Calculations on the (11-20) surface of In3Ga2P3As2 in R3m (4.1 Å film) with DFT (LDA) yield an ionization energy of 5.48 eV.